First-principles data

compound, symmetry, method, D_calc [g/cm³], formation energy with respect to competing phases [meV/atom], E_coh per atom [eV atom⁻¹], N(EF) [per eV per atom]
YMg7, Cmcm, DFT-r2SCAN, 2.24, 40, 2.03, 0.60